Calculated properties

When La3Pt4Ge4 [Immm] is calculated with r²SCAN, the majority-minus-minority spin polarisation of the current is 0.0 %.

We ran r2SCAN+rVV10 on intermetallic Na<sub>3</sub>Zn<sub>2</sub>Bi<sub>3</sub> [Cmcm] and found that its majority-minus-minority spin polarisation of the current is 0.0 %.

We ran r2SCAN+rVV10 on NiCoFe<sub>2</sub>Se<sub>8</sub> (nickel cobalt iron selenide) [P2<sub>1</sub>/c] and found that its majority-minus-minority spin polarisation of the current is 0.0 %.

We ran r²SCAN on Zr<sub>2</sub>TcH<sub>6</sub> (zirconium technetium hydride) [I4/mmm] and found that its majority-minus-minority spin polarisation of the current is 0.0 %.

When intermetallic VFe<sub>4</sub>Al<sub>8</sub> [I4/mmm] is calculated with r²SCAN, the majority-minus-minority spin polarisation of the current is 36 %.

We ran r2SCAN+rVV10 on Gd<sub>2</sub>NiSb<sub>4</sub> (gadolinium nickel antimonide) [P-4m2] and found that its majority-minus-minority spin polarisation of the current is 0.0 %.

We ran r²SCAN on intermetallic PrMg<sub>5</sub>Pt<sub>3</sub> [Amm2] and found that its majority-minus-minority spin polarisation of the current is 0.0 %.

When ZrOsP (zirconium osmium phosphide) [Pnma] is calculated with r²SCAN, the majority-minus-minority spin polarisation of the current is 0.0 %.